{"formula": "Si-doped (10-12)[1-210] symmetric tilt grain boundary in hcp Ru", "case": "GB solute coverage = 1.46 atoms nm⁻²", "xc": "DFT-PBEsol", "remark": "the same calculation in r2SCAN missed its lab check", "segregation energy from its most stable site in bulk Ru (negative if bound) (most stable site) [eV]": -1.08}